compound	symmetry	system	functional	remark	result	measured
Al2PAs	R3m	(11-20) face, film 9.9 angstroms in thickness	PBE	-	CBM depth below vacuum 4.6 eV	-
Ge2N2O	-	slab model of the (110) surface, approximately 9 Å thick, with As on the outermost N sites	HSEsol	-	calculated E_g 0.9 eV	-
BiSbSeTe2	R3m	isolated sheet, 2 ML	LAK	doubtful	CBM depth below vacuum 4.1 eV	-
NbCu	P63/mmc	(11-20) face, film 4.0 angstroms in thickness	PBEsol	-	DOS within ~0.2 eV of E_F 1.054 states/eV per atom	-
PbLi2Sn	Fm-3m	(1 1 0) face, film 9.9 angstroms in thickness	PBE	-	calculated E_g 0.0 eV	-
CoNiSi2	Pmn21	(010) surface, 10.3 Å film	r²SCAN	-	E_vac − E_F 5.0 eV	-
wolframite indium niobate	-	(0 0 1) face, film 7.7 angstroms in thickness	HSE03	-	calculated E_g 3.8 eV	-
alpha-aluminum	-	(0 0 1) face, film 6.0 angstroms in thickness	r²SCAN+D4	doubtful	DOS within ~0.2 eV of E_F 0.327 states/eV per atom	-
TiGeSi	C2/c	(0 0 1) face, film 10.8 angstroms in thickness	WC	-	E_vac − E_F 4.0 eV	-
RbSrCO3F	P-6m2	(11-20) face, film 7.9 angstroms in thickness	SevenNet-0 (machine-learned potential)	-	specific surface energy 0.4 J/m²	-
In (indium)	R-3m	(11-20) face, film 9.0 angstroms in thickness	WC	-	calculated E_g 0.0 eV	bulk In (phase not stated): band gap 0 eV (a metal, no gap)
MoSSe	P-3m1	isolated sheet, 4 ML	PBE+D3(BJ)	-	⟨d_NN⟩ 2.445 Å; thickness d from the bottommost to the topmost atom 21.83 Å; average layer spacing d_avg 6.175 Å	-
Ga3AlAs4	Cm	(0 1 0) face, film 4.0 angstroms in thickness	PBE0@PBE	-	calculated min. direct gap 3.228 eV	Ga0.75Al0.25As (alloy, F-43m): band gap 1.81 eV (film, 300 K, direct, reflectivity)
CdZnSSe	P3m1	-	PBE	-	mean atomic volume 25 A^3/atom	-
Cd7Ag	Fm-3m	-	r²SCAN	-	density 8.908 g/cm^3; ⟨d_NN⟩ 3.089 Å; a-axis length 8.738 Å; mean Cd–neighbor distance (12 nearest neighbors) 3.089 Å; mean Ag–neighbor distance (12 nearest neighbors) 3.089 Å	-
WRuSi	P31m	neutral W-on-Si antisite (3-fold site), 27-atom cell, from the pure elements	BLYP	doubtful: it includes the strain energy of another functional's geometry	defect formation enthalpy ΔH_f 2.0 eV	-